Simulation summary

monoclinic MgCdCaO3 (C2/m, #12)
functional: GGA-PBEsol
bulk modulus B: 107 GPa

rhombohedral HfZrCN(11-20) surface (R3m, #160), t_film = 9.8 Å
functional: r²SCAN
remark: doubtful: it includes the strain energy of another functional's geometry
γ_surf: 3.32 J/m²

rocksalt PbSe, neutral Pb-on-Se antisite defect (Pb_Se), Se-rich limit, 32-atom supercell
functional: GGA-PBE
remark: doubtful
E_f: 3.75 eV

tetragonal Ba2F2BrCl (P4mm, #99), neutral interstitial H atom (H_i), supercell size: 24 atoms
functional: GGA-PBEsol
greatest distance moved by any host atom: 0.106 Å

Sn4SSe7, neutral S-on-Se antisite defect (S_Se) (site 4 of 7) in a sheet, supercell size: 36 atoms
functional: GGA-PBE
remark: doubtful
ionization potential: 6.13 eV

orthorhombic Cs2SiAsP (Ima2, #46)
functional: MACE-MPA-0 (machine-learned potential)
isotropic shear modulus μ (Hill approximation): 6.19 GPa
VRH Young's modulus: 17.06 GPa
highest phonon frequency at q = 0 for the cell used in the calculation: 419.9 cm-1
mixing energy relative to Cs2SiP2 and Cs2SiAs2 in the Ibam structure: 3.868 meV atom⁻¹
isotropic Poisson ratio (VRH): 0.378
polycrystalline longitudinal sound velocity: 2.854 km s⁻¹

trigonal Mo4S3Se5 (P3m1, #156), neutral vacancy on the S sublattice (V_S) (site 1 of 3), supercell size: 36 atoms
functional: r²SCAN
computed HOMO-LUMO gap: 0.085 eV

anduoite (RuAs2), (100)-oriented surface, t_film = 8.2 Å
functional: r²SCAN
work function φ: 4.90 eV

rocksalt InN(001) surface, t_film = 4.7 Å
functional: r²SCAN
γ_surf: 0.98 J/m²

In, (001) film, about 13 Å thick, with Al for the outermost In
functional: GGA-PBEsol
work function φ: 4.04 eV

tetragonal GeO2(100) surface, t_film = 4.4 Å
functional: GGA-PBEsol
mean distance to the closest neighbouring atom: 1.833 Å
height difference between the highest and lowest nuclei in the film: 4.130 Å
shortest interatomic distance: 1.830 Å

RbLuOS (R3m), (11-20) surface, 3.7 Å film
functional: HSE06@PBE
ionization potential: 5.61 eV

monoclinic As2Te3 (C2/m, #12), 2D sheet, 2 layers thick
functional: r2SCAN+D3(BJ)
remark: doubtful
harmonic average of the effective mass of holes over crystal directions: 0.221 mₑ

tetragonal ZrCrRu2(110) surface (P4/mmm, #123), t_film = 8.9 Å
functional: GGA-PBEsol
remark: doubtful: it includes the strain energy of another functional's geometry
γ_surf: 2.23 J/m²

cubic WGe(001) surface (P2_13, #198), t_film = 5.0 Å
functional: PET-OMat-S (machine-learned potential)
γ_surf: 1.42 J/m²

ScInGaAlS6 (Cm)
functional: PET-MAD-S 1.6 (machine-learned potential)
bulk modulus B: 35 GPa

PbSn2O3 (Pmmn), sheet, 1 layer
functional: HSE06@PBE
CBM depth below vacuum: 1.97 eV

trigonal HgAs2O6(11-20) surface (P-31m, #162), t_film = 7.4 Å
functional: GGA-PBEsol
ionization potential: 6.97 eV

cubic Al4AsP3 (P-43m, #215)
functional: GGA-PBEsol
empirical Vickers hardness estimate: 6.655 GPa
polycrystalline longitudinal sound velocity: 7.218 km s⁻¹
speed of sound (shear waves, polycrystal): 4.023 km s⁻¹
θ_D^el: 483.2 K

tetragonal Na4H3F(110) surface (P4/mmm, #123), t_film = 4.7 Å
functional: HSE06@PBE
computed minimum vertical band gap: 4.165 eV

hexagonal TaMoSe2Te2 (P-6m2, #187), substitutional Bi impurity at the Te site (Bi_Te), substituted fraction x = 1/8
functional: rev-vdW-DF2
substitution energy E_sub: 1.21 eV

cubic Si3As4 (P-43m, #215), neutral vacancy on the Si sublattice (V_Si), Si-rich limit, 28-atom supercell
functional: LDA
E_f: 1.12 eV

Hf2Zr2CN3 (R3m)
functional: GGA-PBE
mean density of states in a window of roughly ±0.4 eV centred on E_F: 0.285 states/eV per atom

monoclinic RuCoSi2 (P2_1, #4)
functional: LDA
net magnetic moment μ: 0.00 μB per atom